Task: estimate the rev-vdW-DF2//r2SCAN+rVV10 result for the reaction Al* + F* + CH3COOH(g) → Al(CH3COO)* + HF(g) at a top Al atom (originally bonded to 3 F and 3 O) on fluorine-passivated α-Al2O3(0001) with 10.2 fluorine atoms per nm² (after surface restructuring, in a cell of 1.37 nm²) (remark: not checked against measurements; the surface has many rebuilt forms, and lower ones may exist).
Answer: reaction energy of ligand uptake -1.22 eV

Task: estimate the r²SCAN result for an O atom (bonded to 3 Ga; to 2 Ga without the defect; 3.94 Å from the defect) at interstitial H (charge +1; as a hydroxyl; nearest metals Ga at 2.3 Å, Ga at 2.5 Å, Ga at 2.6 Å, Ga at 3.0 Å and Ga at 3.2 Å) in amorphous InGaO_x (In/Ga = 1/5) (remark: not checked against measurements; a learned potential made the glass; without the cell's charged background, about 0.2 eV higher per unit of positive charge; with the core hole its sign may differ).
Answer: O 1s XPS binding energy shift (initial-state approximation) referenced to the mean of all O sites in the defect-free film -0.94 eV and O 1s BE shift (initial state only, same atom, defective minus pristine) 0.55 eV

Task: estimate the r2SCAN+rVV10//rev-vdW-DF2 result for the dissociation of adsorbed C2H5 into adsorbed C2H4 and H on Si/Ti-terminated C54 TiSi2(131) (a < b < c setting) (remark: not checked against measurements).
Answer: surface reaction energy ΔE, each adsorbate in its own cell 0.18 eV

Q: What does LC-ωPBE-D3(BJ)/SMD//B3LYP-D4 give for the Si(NH2)2(OH)-NHSiH3 + H3PO4 reaction in water (Si–N bond breaking, silicon nitride cluster model) (1 further explicit water, [etchant] = 1 M, associative path, not the lowest found) (remark: this method missed its lab check; the vibrations don't confirm a saddle; ωB97M-V's Si-N barriers are far below those from measured etch rates)?
A: The ΔG‡ at 25 °C (maximum rise in G from the reactants or any prior minimum) is 33.1 kJ mol⁻¹.

Q: What does CCSD(T)//ωB97X-D3(BJ) give for the gas-phase dissociative electron attachment e⁻ + MgCl(NEt2) → Mg(NEt2)⁻ + Cl (remark: not checked against measurements)?
A: The reaction threshold energy from thermochemistry at 0 K is 3.82 eV.

Task: estimate the r2SCAN on HSE06 geometries result for scandium at the aluminum position adjacent to the nitrogen self-interstitial in wurtzite AlN [P6_3mc, #186] (charge +2, spin 1/2, about Cs symmetry, nucleus: Al with 4 N at 1.85 to 1.95 Å, 4.49 Å from the atom with the most spin, mean of 2 alike).
Answer: ²⁷Al quadrupolar coupling constant -6.71 MHz and Voronoi atomic spin population ρ 0.002 electrons

Task: estimate the rev-vdW-DF2 result for SiH3CH3* → SiH2CH3* + H* on F-precovered, Si-terminated Mo3Si(110) (17.7 F/nm²) (slab cell with a surface area of 1.35 nm²) (remark: not checked against measurements; the surface itself rearranges; the layer rearranges into a higher form than its reference, and a lower one may exist; an adsorbed state may be short-lived).
Answer: surface reaction energy ΔE, each adsorbate in its own cell 1.55 eV

Task: estimate the HSE result for carbon at the phosphorus position adjacent to carbon at the phosphorus position in zinc-blende InP [F-43m, #216] (charge +1, spin 1/2, about Cs symmetry, nucleus: In with 3 P at 2.56 to 2.63 Å and 1 In at 3.08 Å, 4.02 Å from the atom with the most spin) (remark: this charge is never the stable one).
Answer: Voronoi atomic spin population ρ 0.069 electrons, atomic s spin population ρs (PAW sphere) 0.018 electrons, site-projected net spin of p character (PAW sphere) 0.036 electrons and d-orbital spin population in the atom's PAW sphere 0.011 electrons

Q: What does HSE06 ΔSCF give for a C atom (bonded to 1 C at 1.51 Å and 3 Si at 1.96 to 1.99 Å; 1.6 Å from the defect's centre; 5.5 Å into the 4H-SiC from the interface) at a Si vacancy (charge +2; 6.8 Å into the 4H-SiC from the interface) in a stack of 4H-SiC(11-20) with an overlayer of SiO2 (remark: atoms' shifts narrowly missed their lab check; one small model of the interface; atoms move off their sites)?
A: The C 1s chemical shift relative to the same atom in the absence of the defect is 1.87 eV.

Task: estimate the r2SCAN ΔSCF on HSE06 geometries result for an O atom (bonded to 3 Al at 1.73 to 1.86 Å; 2.4 Å from the defect's centre; 3.4 Å into the amorphous Al2O3 from the interface at the N face (000-1) of GaN) at interstitial H (charge -1; 5.2 Å into the amorphous Al2O3 from the interface at the Ga face (0001) of GaN) in a stack of Al2O3/GaN(0001) interface (remark: atoms' shifts narrowly missed their lab check; one small model of the interface; the glass has partly ordered; atoms move off their sites).
Answer: ΔBE(O 1s) vs. the interior mean of defect-free amorphous Al2O3 -1.86 eV

Q: What does LAK on r2SCAN geometries give for an O atom (bonded to 4 Zn; 3.98 Å from the defect) at an O vacancy holding one H (charge +1; as H on metal; the missing O was bonded to 3 In and 1 Zn; nearest metals In at 2.0 Å, In at 2.3 Å, Zn at 2.6 Å, In at 2.7 Å and In at 3.6 Å) in amorphous In-Zn oxide (In:Zn = 1:3) (remark: such values missed their lab check; a learned potential made the glass)?
A: The oxygen-17 quadrupolar coupling C_Q is 2.12 MHz.

Task: estimate the dielectric-dependent range-separated hybrid r2SCAN result for palladium adatom on free-standing single-layer 1T-SnSe2.
Answer: most stable charge state for EF at midgap 0.00 e, maximum stable charge state 1 e and most negative thermodynamically stable charge 0.00 e

Task: estimate the r2SCAN on HSE06 geometries result for Fe on Ga's site next to Mg on Ga's site in β-Ga2O3 [C2/m] (charge 0, spin 2, on the Ga site with 6 O at a mean 2.00 Å and the Ga site with 6 O at a mean 2.00 Å, about C1 symmetry, nucleus: O with 2 Ga at 1.83 to 1.84 Å and 1 Fe at 1.97 Å, 1.97 Å from the atom with the most spin) (remark: in a test radical the isotropic part was over 25% off the all-electron value).
Answer: a_iso(¹⁷O) -26.8 MHz and anisotropic part b of the ¹⁷O hyperfine interaction (A∥ = a_iso + 2b) -2.86 MHz

Q: What does transition-state theory on HSE06-D3(BJ)//r2SCAN+rVV10 with a ωB97M-V cluster correction give for the etch step (*O)3Si(OCH3) + HF(g) + HF(g) → (*O)2SiF(OCH3) + *OH + HF(g) (HF breaking the Si-O back bond, with a second HF as the proton's relay) on α-cristobalite SiO2(101) with 4.9 OCH3 per nm² (1.63 nm² cell) (remark: r2SCAN+rVV10 missed its lab check on barriers; the products lie above the transition state)?
A: The log₁₀ of the surface reaction rate constant k (s⁻¹) from the adsorbed state at 25 °C is -9.5, the log₁₀ of the surface reaction rate constant k (s⁻¹) from the adsorbed state at 250 °C is -0.8 and the log₁₀ of the surface reaction rate constant k (s⁻¹) from the adsorbed state at 600 °C is 3.8.

Q: What does r2SCAN+rVV10 give for the reaction H2 → H* + H* (dissociative adsorption) on O-precovered W(110) (0.5 ML, 3-fold hollows, 2×1 overlayer) (in-plane supercell area 1.13 nm²) (remark: not checked against measurements)?
A: The precursor-state adsorption energy before reaction (negative = bound) is -0.06 eV and the E_rxn (product vs. separated reactants) is -1.10 eV.

Q: What does harmonic transition-state theory on optB88-vdW//rev-vdW-DF2 give for the reaction HI* → H* + I* on Ru(0001) precovered with 1.9 chd per nm² (1.59 nm² cell, chd: 1,3-cyclohexadiene) (remark: the same calculation in rev-vdW-DF2 missed its lab check on clean surfaces' barriers; the saddle is mainly another motion than the bond's breaking)?
A: The log10 of the rate constant of the forward reaction in s⁻¹ at 200 °C is 13.0, the log10 of the rate constant of the forward reaction in s⁻¹ at 300 °C is 13.1, the log10 of the rate constant of the forward reaction in s⁻¹ at 400 °C is 13.1 and the base-10 logarithm of the per-site reverse rate constant in s⁻¹ at 300 °C and unit coverages is -6.6.

Q: What does HSE06 band edges on the r2SCAN+rVV10 line-up give for a shorted capacitor of wurtzite Al0.86B0.14N (0001) between Ir(111) electrodes (8 cation planes thick, ordered alloy with zigzag chains of the rarer cation, fcc Ir strained to fit the film, abrupt single-domain model) (remark: this method missed its lab check)?
A: The n-type SBH (polarization away from the interface) is 3.69 eV, the electron SBH at the interface on the head side of the polarization vector is 2.98 eV, the EF − EV at the interface that the polarisation points away from is 2.14 eV and the Schottky barrier for holes ΦBp (P toward the contact) is 2.84 eV.

Q: What does r²SCAN give for nitrogen at the oxygen position adjacent to the lanthanum vacancy in rhombohedral perovskite LaAlO3 (charge +1, C1 symmetry, local vibrational mode: the 2nd highest of 2 found about its light atoms, an asymmetric O-N-O stretch) (remark: its lab check passed, but had no case like this)?
A: The harm. freq. is 868 cm⁻¹ and the harmonic vibrational frequency with the defect's ¹⁴N replaced by ¹⁵N is 854 cm⁻¹.

Task: estimate the r²SCAN result for a Ga atom (bonded to 5 O; 3.68 Å from the defect) at an O vacancy (charge 0; the missing O was bonded to 2 Ga and 1 Zn; nearest metals Ga at 1.4 Å, Zn at 1.7 Å, Ga at 1.8 Å, Zn at 3.3 Å and Ga at 3.5 Å) in amorphous GaZnO_x (Ga/Zn = 2/1) (remark: such values missed their lab check; a learned potential made the glass).
Answer: NQCC C_Q for Ga-71 -9.8 MHz and electric field gradient asymmetry parameter 0.77

Q: What does r2SCAN+rVV10 give for a C atom (in C6H18AlN3; bonded to 3 H and N; C-N 1.44 Å; one of 4 alike) of reacted Al(NMe2)3 (turned into C6H18AlClN3 (with Cl from the slab, on Si)) on Cl–Si(100)(2×1) with one Si–Cl bond per dimer atom (surface coverage 0.85 nm⁻²) (remark: other products may be lower)?
A: The shortest C–H bond length is 1.09 Å, the longest C-H bond distance is 1.11 Å and the height along the surface normal, measured from the adsorbate-free slab's topmost heavy atom is 2.8 Å.

Task: estimate the HSE result for hydrogen interstitial defect in a-In-Sn-O, In/Sn = 1/1 (average over sites) (remark: a learned potential made the glass; not checked against measurements; some of its traps are shallow in r2SCAN, and may ionise in a larger cell).
Answer: energy difference at charge -1 (hydroxyl next to two trapped electrons minus hydride) -1.15 eV

Task: estimate the ωB97M-V/C-PCM//B3LYP-D4 with no outer waters result for the reaction [Ga(C2O4)2(H2O)2]⁻(aq) + C2O4²⁻(aq) ⇌ [Ga(C2O4)3]³⁻(aq) + 2 H2O (ligand, in any protonation state: oxalate) (remark: the same calculation in ωB97M-V/SMD missed its lab check).
Answer: decadic logarithm of the complexation constant at 25 °C 21.6

Q: What does harmonic transition-state theory on rev-vdW-DF2 give for splitting of CH2CCHC(CH)O* into CH2CCHCO* + CH* on the mixed aluminum/ruthenium-terminated RuAl(110) surface (remark: this method missed its lab check on barriers)?
A: The log10 of the rate constant of the forward reaction in s⁻¹ at 200 °C is 8.3, the log10 of the rate constant of the forward reaction in s⁻¹ at 300 °C is 9.2, the log10 of the rate constant of the forward reaction in s⁻¹ at 400 °C is 9.8 and the base-10 logarithm of the per-site reverse rate constant in s⁻¹ at 300 °C and unit coverages is 4.7.

Q: What does r2SCAN+rVV10 give for the etch step CHF3(g) → CHF2 (on 1 O) + F (on 1 Ge) (CHF3 breaking its C-F bond) on rutile-structured GeO2 (110) surface without adsorbates (A_cell = 1.07 nm²) (remark: sensitive to the slab's thickness; charges from the smooth valence density)?
A: The net charge of the gas-derived atoms at the transition state from Bader analysis is 0.04 e and the total Bader charge Q of the gas-derived atoms in the adsorbed-product structure is -0.12 e.